DFT results

Rb3K(O2)4 (I-42m) / HSE06 / max. abs. magnetic moment per O atom (within atomic spheres): 0.32 μ_B
K2Hg2NiBr8 (P-1) / HSE06 / max. abs. magnetic moment per Ni atom (within atomic spheres): 1.66 μ_B
orthorhombic CaCrO(AsO4) (P2_12_12_1, #19) / HSE06 / max. abs. magnetic moment per Cr atom (within atomic spheres): 2.39 μ_B
triclinic C12H8CuN4O2 (P-1, #2) / HSE06 / max. abs. magnetic moment per Cu atom (within atomic spheres): 0.72 μ_B
monoclinic MnBr4 (C2/c, #15) / HSE06 / max. abs. magnetic moment per Mn atom (within atomic spheres): 3.63 μ_B / max. abs. magnetic moment per Br atom (within atomic spheres): 0.18 μ_B
tetragonal KCoO2 (I-42d, #122) / HSE06 / max. abs. magnetic moment per Co atom (within atomic spheres): 2.85 μ_B
triclinic KHg2MnCl8 (P-1, #2) / HSE06 / max. abs. magnetic moment per Mn atom (within atomic spheres): 3.72 μ_B
NiMn5(PO4)6 (R3) / HSE06 / max. abs. magnetic moment per Mn atom (within atomic spheres): 4.35 μ_B / max. abs. magnetic moment per Ni atom (within atomic spheres): 1.73 μ_B
trigonal Pa2AsON (P3m1, #156) / HSE06 / max. abs. magnetic moment per Pa atom (within atomic spheres): 0.34 μ_B
triclinic C30H24CuN6O10S2 (P-1, #2) / HSE06 / max. abs. magnetic moment per Cu atom (within atomic spheres): 0.72 μ_B
Pb2OsO5(OH) (Cm) / HSE06 / max. abs. magnetic moment per Os atom (within atomic spheres): 0.33 μ_B
rhombohedral Li3Cr3SiO8 (R-3m, #166) / HSE06 / max. abs. magnetic moment per Cr atom (within atomic spheres): 2.44 μ_B
monoclinic Fe5O2F8 (P2_1, #4) / HSE06 / max. abs. magnetic moment per Fe atom (within atomic spheres): 3.90 μ_B / max. abs. magnetic moment per O atom (within atomic spheres): 0.20 μ_B
cubic Sr8CoFe7O24 (Pm-3m, #221) / HSE06 / max. abs. magnetic moment per Fe atom (within atomic spheres): 3.55 μ_B / max. abs. magnetic moment per Co atom (within atomic spheres): 2.90 μ_B
NaUICl4 (C2/m) / HSE06 / max. abs. magnetic moment per U atom (within atomic spheres): 1.86 μ_B
trigonal NaLiCrCl6 (P312, #149) / HSE06 / max. abs. magnetic moment per Cr atom (within atomic spheres): 2.13 μ_B